{"formula": "(1 0 0) monoclinic Mo3Al8 surface", "sg": "C2/m, monoclinic", "case": "13.5 Å thick film", "xc": "HSE", "computed electronic band gap [eV]": 0.0}
{"formula": "(1 0 0) monoclinic Fe2Ir surface", "sg": "C2/m, monoclinic", "case": "12.5 Å thick film", "xc": "HSE", "electron work function [eV]": 4.2}